Calculated properties

At the r2SCAN+rVV10 level, anatase TiO2:Be,H (1 Be replacing Ti, 2 interstitial H, 16-formula-unit cell) (lowest-energy configuration found, zero stress, space group P1, axes of the ideal anatase cell with a ≤ b) (remark: this method missed its lab check) shows a soft-mode frequency along a of 235 cm-1, a soft-mode frequency along b of 258 cm-1, a soft-mode frequency along c of 331 cm-1, a soft-mode share of the ionic permittivity along a of 0.18, a soft-mode share of the ionic permittivity along b of 0.28 and a soft-mode share of the ionic permittivity along c of 0.19.
At the DFT-LDA level, a SrTiO3-based perovskite alloy with 1 La on the Sr sublattice and 1 Al on the Ti sublattice per 4 formula units (most stable configuration found, (001)-oriented film, -2% epitaxial strain, P2 symmetry, pseudocubic a ≤ b) (remark: the same calculation in r2SCAN+rVV10 missed its lab check; for one orientation of the dopants; r2SCAN+rVV10 missed a lab check of how strain shifts anatase's soft mode; omits the quantum motion that keeps real SrTiO3 non-polar) shows a soft-mode frequency along a of 187 cm-1, a soft-mode frequency along b of 154 cm-1, a soft-mode frequency along c of 153 cm-1, a soft-mode share of the ionic permittivity along a of 0.39, a soft-mode share of the ionic permittivity along b of 0.23 and a soft-mode share of the ionic permittivity along c of 0.60.